First-principles data

When the initial uptake of tetrakis(dimethylamido)hafnium after the inhibitor trimethylamine (100 Pa; a layer with a one-molecule gap in each cell wherever it stays) on clean W(110) vs. amorphous HfO2 with 6.7 OH/nm² (precursor partial pressure 10 Pa) is calculated with transition-state theory on rev-vdW-DF2//r2SCAN+rVV10 (no better than guessing on published processes) (remark: this method missed its lab check on sticking probabilities; first steps on ideal surfaces, not a film's selectivity; one patch of a glass that a learned potential made; this approach missed its lab check on selectivity), the log10(R_W(110)/R_HfO2) for uptake at 150 °C is -13.5, the log10(R_W(110)/R_HfO2) for uptake at 250 °C is -13.0 and the log10(R_W(110)/R_HfO2) for uptake at 350 °C is -12.4.